First-principles data

La$_{3}$CoGa$_{3}$Sn$_{2}$ (space group P$\bar{6}$2m, #189) / DFT-PBEsol (remark: without LO-TO splitting) / top zone-centre optical mode 169 cm-1
V$_{2}$CoNi$_{2}$Si$_{4}$ (space group P3m1, #156) / MACE-MPA-0 (machine-learned potential) (remark: without LO-TO splitting) / top zone-centre optical mode 338 cm-1
TaNb2Ru5 (space group Pbam) / PET-MAD-S 1.6 (machine-learned potential) (remark: without LO-TO splitting) / top zone-centre optical mode 251 cm-1
Zr4TiN5 (space group I4/m) / DFT-PBEsol (remark: without LO-TO splitting) / top zone-centre optical mode 544 cm-1
SrAgCu$_{2}$Sb$_{2}$ (space group P$\bar{3}$m1, #164) / PET-MAD-S 1.6 (machine-learned potential) (remark: without LO-TO splitting) / top zone-centre optical mode 169 cm-1
CdHg$_{2}$Zn$_{2}$Te$_{5}$ (space group R3m, #160) / Stillinger-Weber (force field) (remark: without LO-TO splitting) / top zone-centre optical mode 264 cm-1
BaNi$_{3}$Ga$_{2}$ (space group P$\bar{1}$, #2) / SevenNet-l3i5 (machine-learned potential) (remark: doubtful; without LO-TO splitting) / top zone-centre optical mode 262 cm-1
LaPtSbO$_{6}$ (space group P312, #149) / MACE-MPA-0+D3(BJ) (machine-learned potential) (remark: without LO-TO splitting) / top zone-centre optical mode 641 cm-1
KTlCdSnTe$_{4}$ (space group I222, #23) / DFT-PBEsol (remark: without LO-TO splitting) / top zone-centre optical mode 185 cm-1
Ag$_{8}$Cu (space group P$\bar{1}$, #2) / EAM (force field) (remark: without LO-TO splitting) / top zone-centre optical mode 165 cm-1
MnPt$_{2}$Sn$_{4}$ (space group R$\bar{3}$m, #166) / PET-OMat-S (machine-learned potential) (remark: without LO-TO splitting) / top zone-centre optical mode 226 cm-1
VMo$_{2}$ (space group P2$_{1}$/m, #11) / DFT-PBEsol (remark: without LO-TO splitting) / top zone-centre optical mode 277 cm-1
In$_{4}$AlN$_{3}$P$_{2}$ (space group R3m, #160) / DFT-PBEsol (remark: without LO-TO splitting) / top zone-centre optical mode 700 cm-1
Ti$_{2}$In (space group P6$_{3}$/mmc, #194) / SevenNet-0 (machine-learned potential) (remark: without LO-TO splitting) / top zone-centre optical mode 231 cm-1
Ag$_{2}$HgGeTe$_{4}$ (space group I$\bar{4}$2m, #121) / DFT-PBEsol (remark: without LO-TO splitting) / top zone-centre optical mode 215 cm-1
Pt$_{2}$NiGe$_{4}$ (space group R$\bar{3}$m, #166) / DFT-PBEsol (remark: without LO-TO splitting) / top zone-centre optical mode 280 cm-1
CdGaNO (space group Pca2$_{1}$, #29) / DFT-PBEsol (remark: without LO-TO splitting) / top zone-centre optical mode 680 cm-1
Sr$_{2}$MgZn (space group Fm$\bar{3}$m, #225) / DFT-PBEsol (remark: without LO-TO splitting) / top zone-centre optical mode 174 cm-1